DFT results

DFT-LDA gives trigonal In2Ga2Se3Te in P3m1 a V/N of 27 Å³/atom.